the Al(001)/rock salt-structured LiF(001) interface was studied in r2SCAN+rVV10 (remark: this method failed a lab check: a work of adhesion's change between two substrates), where its work of separation equals 0.19 J/m², its work of adhesion (at most twice the metal's surface energy) equals 0.19 J/m² and its contact angle equals 147 degrees.

Within r2SCAN+rVV10, the CdSiAs2(110)/InSb(110) interface is found to have a work of separation of 0.66 J/m², a shortest distance across of 2.63 Å and an interface dipole of 0.37 eV.

Within r2SCAN+rVV10, the Cd(0001)/Sr-terminated orthorhombic perovskite-structured SrHfO3(101) interface (remark: this method failed a lab check: a work of adhesion's change between two substrates) is found to have a work of separation of 0.69 J/m², a work of adhesion (at most twice the metal's surface energy) of 0.69 J/m² and a contact angle of 60 degrees.

Within r2SCAN+rVV10, the V3Sb(100)/ScSi(001) interface is found to have a work of separation of 3.03 J/m², a shortest distance across of 2.36 Å and a contact potential of -0.23 eV.